Calculated properties

r2SCAN meta-GGA gives monoclinic In$_{2}$Cu$_{2}$Tl$_{3}$Li$_{2}$NaS$_{10}$ (space group C2) a formation energy of -0.70 eV per atom.
r2SCAN meta-GGA predicts that hexagonal AlPtFe (space group P6$_{3}$/mmc) has a formation energy of -0.60 eV per atom.